ordered In0.5Ga0.5Sb0.75As0.25 in #99 by r2SCAN (remark: doubtful: the cell and its end members may not have kept one structure) => energy of mixing from InGaSb2 and InGaAs2 in the P4/nmm structure 22.32 meV/atom